r2SCAN+rVV10 run on monoclinic CuMoS2 in P21/m, #11 finished: net magnetic moment = 0.00 μB per atom
r2SCAN+U run on Ni2TiO4 in Cmmm finished: net magnetic moment = 0.00 μB per atom
DFT-r2SCAN run on Zr7B8N3 in R3m finished: net magnetic moment = 0.00 μB per atom
DFT-r2SCAN run on triclinic In2SiO3 in P-1, #2 finished: net magnetic moment = 0.00 μB per atom